DFT results

HfTi2N3 (Immm), (001) surface | DFT-r2SCAN | vacuum work function: 2.53 eV
Ni3Zn (111) (Pm-3m) | DFT-r2SCAN | vacuum work function: 4.81 eV